Ba2RuNbO6 in P4/mmm, +1.5% biaxial strain in the (110) plane by vdW-DF2 -> net magnetic moment μ 0.12 μB per atom